Computed values

formula; space group; system; functional; lattice constant a [Å]; lattice constant c [Å]; mean distance from the doped site to its 12 nearest neighbours [Å]; change in volume per atom [%]
FeGa; R-3m; bismuth-on-iron substitution (site 1 of 3), 1 in 13; r²SCAN; 13.05; 7.617; 2.794; 8.372